First-principles data

vdW-DF3-opt1 predicts that La₈As₃Se₅ in R3̄m, #166 has a density of states within about 0.4 eV of the Fermi energy of 0.472 states/eV per atom.